Calculated properties

With r²SCAN+rVV10, we obtain for orthorhombic Pt2Zr (#71) a formation energy of -1.07 eV per atom.
Calculations on Ruddlesden–Popper Li2Nb2O7Sr (#139) with LDA (remark: doubtful: it includes the strain energy of another functional's geometry) yield a formation energy of -3.04 eV per atom.
With vdW-DF-C09, we obtain for NaAl2S3I (Cm) (remark: doubtful: it includes the strain energy of another functional's geometry) a formation energy of -1.24 eV per atom.
Calculations on monoclinic Hf2SSe5Sn (#8) with rev-vdW-DF2 yield a formation energy of -1.01 eV per atom.
Calculations on monoclinic As2Ca3PS3Y3 (#8) with TM (remark: doubtful: it includes the strain energy of another functional's geometry) yield a formation energy of -1.88 eV per atom.
Calculations on orthorhombic BaIr (#63) with MACE-MPA-0 (machine-learned potential) yield a formation energy of -0.19 eV per atom.
Calculations on tetragonal InRu3Ta8 (#123) with r²SCAN yield a formation energy of -0.16 eV per atom.
With PBEsol, we obtain for trigonal cesium hexachlorocerate(IV) (#164) a formation energy of -2.09 eV per atom. As measured, Cs2CeCl6 (phase not stated) has a formation enthalpy of -1974.1 kJ/mol (298 K).
With HSE06+D3(BJ), we obtain for monoclinic As3GaSb4Se4Te8 (#6) (remark: doubtful: it includes the strain energy of another functional's geometry) a formation energy of -0.11 eV per atom.
Calculations on trigonal Mo3S3Se5V (#156) with GAM (remark: doubtful: it includes the strain energy of another functional's geometry) yield a formation energy of -0.33 eV per atom.
With r²SCAN, we obtain for CaY3In8 (R3m) a formation energy of -0.47 eV per atom.
With PBEsol, we obtain for monoclinic ordered Sr0.5Ca0.5PdCd2Si (#5) a formation energy of -0.39 eV per atom.
Calculations on tetragonal CuMg5 (#123) with BEEF-vdW yield a formation energy of -0.03 eV per atom.
Calculations on GeTl2S4 (C2/m) with PBEsol yield a formation energy of -0.12 eV per atom.
Calculations on monoclinic As2O8SrTi (#15) with SevenNet-0+D3(BJ) (machine-learned potential) yield a formation energy of -2.14 eV per atom.
With PBEsol, we obtain for Hg3Zn2Te5 (Cm) a formation energy of -0.24 eV per atom.
Calculations on trigonal Co6N (#162) with RPA@PBEsol (remark: doubtful: it includes the strain energy of another functional's geometry) yield a formation energy of 0.14 eV per atom.
Calculations on orthorhombic Cu6TiY (#25) with PBEsol yield a formation energy of -0.12 eV per atom.
With r²SCAN, we obtain for trigonal Cl6FeKLu (#149) a formation energy of -2.01 eV per atom.
With MS-B86bl, we obtain for rhombohedral Ru2W3 (#166) (remark: doubtful: it includes the strain energy of another functional's geometry) a formation energy of 0.26 eV per atom.
Calculations on Ru2CuAl6 (Immm) with MACE-MPA-0 (machine-learned potential) yield a formation energy of -0.32 eV per atom.
With r²SCAN, we obtain for trigonal C6Si2Ta3Ti (#156) a formation energy of -0.14 eV per atom.
With TM, we obtain for monoclinic ordered Zn0.375Hg0.625S (#6) (remark: doubtful: it includes the strain energy of another functional's geometry) a formation energy of -0.34 eV per atom.
Calculations on tetragonal Se4SiZn2 (#122) with LDA (remark: doubtful: it includes the strain energy of another functional's geometry) yield a formation energy of -0.41 eV per atom.